Calculated properties

## FeMg3Sr4F16 [Cm, No. 8]
PBE+U results
volume: 14.2 Å³/atom

## Sn2CGe [P3m1, No. 156]
PBEsol results
density: 6.150 g/cm³
mean distance to the nearest neighbour: 2.319 Å
lattice constant a: 3.890 Å
lattice constant c: 6.634 Å
mean distance from the Sn site to its first shell of neighbours: 2.295 Å

## ordered Ba0.5Sr0.5HfO3 [Fm-3m, No. 225], +1.6% biaxial strain in the (110) plane
PBEsol results
volume: 14.3 Å³/atom

## PdCo4 [Cmcm, No. 63]
MEAM (force field) results
bulk modulus: 233 GPa

## KBiTi2O6 [Pmm2], at 7.5 GPa
PBEsol results
volume: 11.6 Å³/atom

## AlRuTi5C3 [R3m, No. 160], +3% uniaxial strain along [0001]
PW91 results
density of states within about 0.2 eV of the Fermi level: 0.459 states/eV per atom

## alpha-cristobalite SiO2 [P41212, No. 92], -2% uniaxial strain along [110]
HSE06@PBE results
computed band gap: 7.37 eV
experimental value: unstrained SiO2 (phase not stated): band gap = 9.0 eV (300 K)

## Ruddlesden-Popper ZrBa2O4 [I4/mmm, No. 139]
GW (G₀W₀@PBEsol) results
computed band gap: 4.77 eV

## arsenolite (As2O3) [Fd-3m]
LDA results
Poisson's ratio (Hill average): 0.226
longitudinal speed of sound in a polycrystal: 3.019 km/s
transverse speed of sound in a polycrystal: 1.797 km/s
elastic Debye temperature: 241.9 K
experimental value: As2O3 (amorphous): Poisson's ratio = 0.32; As2O3 (phase not stated): Debye temperature = 140 K (calorimetric)

## AsGaSe2Te [R3m, No. 160]
PBE+D3(BJ) results
lattice constant a: 3.857 Å
lattice constant c: 27.42 Å
density: 6.067 g/cm³
mean distance to the nearest neighbour: 2.684 Å

## AlNiWRu [F-43m, No. 216]
PBEsol results
remark: without LO-TO splitting
top optical phonon: 355 cm-1

## V2MoRu [Fm-3m], at 6 GPa
PBEsol results
remark: without LO-TO splitting
top optical phonon: 260 cm-1

## Si7C3Ge4 [R3m, No. 160], -2% biaxial strain in the (0001) plane
PBE results
lattice constant a: 3.494 Å
lattice constant c: 63.54 Å
density: 3.879 g/cm³
mean distance to the nearest neighbour: 2.106 Å
shortest distance from Ge to its first shell of neighbours: 2.284 Å
longest distance from Ge to its first shell of neighbours: 2.401 Å

## Sc2Zn2O5 [P63/mmc, No. 194]
PBEsol results
computed band gap: 2.49 eV

## SnSe, two-dimensional (2D) nanosheet
PBE results
electron affinity: 3.40 eV

## TiNi2Cu [Fm-3m], on the lattice of TiNi2Au
PBEsol results
mean distance to the nearest neighbour: 2.571 Å
mean distance from the Cu site to its 8 nearest neighbours: 2.571 Å

## CdKCl3 [Pm-3m, No. 221]
r2SCAN+rVV10 results
volume: 27.5 Å³/atom

## ordered In0.4Al0.6N [R3m, No. 160], +2% biaxial strain in the (0001) plane, other dimensions held
PBEsol results
mean electron mass: 0.15 m_e

## LiBe2SiGe [P4/nmm], -1% biaxial strain in the (001) plane
PBE results
energy relative to the unstrained cell: 1.319 meV/atom
mean in-plane stress, positive in tension: -1.687 GPa

## Sn4Pt3PdTi4 [P-43m, No. 215]
PBEsol results
remark: doubtful
mean electronic relative permittivity: 20.72
long-wavelength refractive index (mean over directions): 4.552

## AlCrTi4N2 [P-6m2, No. 187]
MACE-MPA-0 (machine-learned potential) results
remark: without LO-TO splitting
top optical phonon: 504 cm-1

## Pb3S2Se [P31m, No. 157]
PBE results
mean electron mass: 0.27 m_e

## Ga2PbSnP2As2 [Cm, No. 8]
PET-MAD-S 1.6 (machine-learned potential) results
lowest optical phonon at the zone centre (negative if imaginary): 17.57 cm⁻¹

## Ni2YbSiGe [I4mm, No. 107]
PBE results
lowest optical phonon at the zone centre (negative if imaginary): 104.6 cm⁻¹